Computed values

Within PET-OMAD-S (machine-learned potential), Hf₂Ti₄In₂C (space group I4/mmm) (remark: doubtful: it relaxed to a cell whose proportions differ from the given one's by over 8%; without LO-TO splitting) is found to have a highest optical phonon frequency at Γ of 610 cm⁻¹. Tl2ZrSe3 (space group P21/m) was studied in PET-OMAD-S (machine-learned potential) (remark: without LO-TO splitting), where its highest optical phonon frequency at Γ equals 220 cm⁻¹.